- YCd₂BiO₆ (R3, rhombohedral): PBEsol cell volume per atom 13.8 Å³ per atom
- Bi2SiO5 (Cmc21): DD-RSH-CAM+SOC theoretical electronic band gap 4.67 eV
- La₂CdO₂ (Fmmm, orthorhombic): vdW-DF2 cell volume per atom 24.7 Å³ per atom
- GaAlTe₃ (R32, rhombohedral): r2SCAN+D3(BJ) ΔH_f -0.30 eV/atom